Calculated properties

GaIn3Se2Te2 (No. 8), 2D sheet, 1-layer-thick film; PBE0@PBE; calculated bandgap 2.60 eV
Pb3Cd2Se5 (C2/m), (010) surface, 12.0 Å film; HSEsol; calculated bandgap 1.64 eV
cadmium magnesium zinc telluride CdMg3ZnTe5 (No. 6); HSE06; calculated bandgap 2.34 eV
BiCuOSe (No. 129), (100)-oriented surface, film thickness 3.9 Å; HSE06; calculated bandgap 1.19 eV [observed: bulk BiCuOSe (ZrCuSiAs type, P4/nmm): band gap 0.8 eV]